Ca5YAg3 (space group #38) by HSE06 (remark: doubtful: it includes the strain energy of another functional's geometry) -> formation energy from the elements -0.15 eV per atom
BaAgSeF (space group #129) by r2SCAN+SOC (remark: doubtful: it includes the strain energy of another functional's geometry) -> formation energy from the elements -2.28 eV per atom
LiSnAs (space group R-3m) by vdW-DF-cx -> formation energy from the elements -0.40 eV per atom
Y3Mn2Ge7 (space group #65) by PBEsol -> formation energy from the elements -0.58 eV per atom
VCr2Mn3 (space group P4/mmm) by r2SCAN+rVV10 (remark: doubtful: a missing or small moment may come from starting with too little spin, or none) -> formation energy from the elements 0.16 eV per atom
TaRh8 (space group #139) by PET-OMat-S (machine-learned potential) -> formation energy from the elements -0.24 eV per atom
Hf2TaMoSi2 (space group #26) by r2SCAN+D3(BJ)-ATM+SOC (remark: doubtful: it includes the strain energy of another functional's geometry) -> formation energy from the elements -0.81 eV per atom
SrCoO6At (space group #149) by PBEsol -> formation energy from the elements -1.27 eV per atom
ordered BaHf0.5Zr0.5Sn2O7 (space group #5) by MACE-MPA-0 (machine-learned potential) -> formation energy from the elements -2.40 eV per atom
ScZrFeGe2 (space group C2/m) by r2SCAN+rVV10 -> formation energy from the elements -0.65 eV per atom
YGa3 (space group #221) by vdW-DF-cx (remark: doubtful: it includes the strain energy of another functional's geometry) -> formation energy from the elements -0.58 eV per atom
Zr2TiSnTe8 (space group #10) by HSE06+D3(BJ) (remark: doubtful: it includes the strain energy of another functional's geometry) -> formation energy from the elements -0.70 eV per atom
ordered MgHf0.5Ti1.5O5 (space group #8) by OFR2 (remark: doubtful: it includes the strain energy of another functional's geometry) -> formation energy from the elements -3.19 eV per atom
ordered Hf2.5Zr0.5Co (space group #8) by LDA (remark: doubtful: it includes the strain energy of another functional's geometry) -> formation energy from the elements -0.24 eV per atom
CsH2AsO4 (space group Fdd2) by HSE06 -> formation energy from the elements -1.44 eV per atom
ordered Zn0.5Cd0.25Hg0.25As2 (space group #21) by PBEsol -> formation energy from the elements -0.02 eV per atom